DFT results

Within r2SCAN meta-GGA, an O atom (bonded to 3 In; 3.01 Å from the defect) at an O vacancy with one H 2.3 Å away (charge -1; as H on metal; the missing O was bonded to 2 In and 2 Zn; the metals nearest to the vacant site are Zn at 1.6 Å, In at 1.8 Å, Zn at 1.9 Å, In at 2.3 Å and Ga at 3.4 Å) in a-InGaZnO₄ model prepared by cooling at 270 K/ps (remark: not checked against measurements; a learned potential made the glass; it may ionize in a larger cell; metals trap two of the electrons, and in HSE06 such forms are almost never as stable as charge +1; without the cell's charged background, about 0.2 eV higher per unit of positive charge; with the core hole its sign may differ) is found to have an initial-state chemical shift of the O 1s binding energy from its mean in the defect-free film of -0.48 eV and an initial-state chemical shift of the O 1s XPS binding energy from the same atom's defect-free value of 0.12 eV.
Within r2SCAN meta-GGA, an O atom (bonded to 4 Zn; 3.51 Å from the defect) at an O vacancy (charge 0; the missing O was bonded to 4 Zn; nearest metals Zn at 1.5 Å, Zn at 1.5 Å, Zn at 1.9 Å, Zn at 2.4 Å and Zn at 3.4 Å) in amorphous oxide of Ga and Zn in the atomic ratio 1:5 (remark: not checked against measurements; a learned potential made the glass; with the core hole its sign may differ) is found to have an initial-state chemical shift of the O 1s binding energy from its mean in the defect-free film of 0.35 eV and an initial-state chemical shift of the O 1s XPS binding energy from the same atom's defect-free value of -0.21 eV.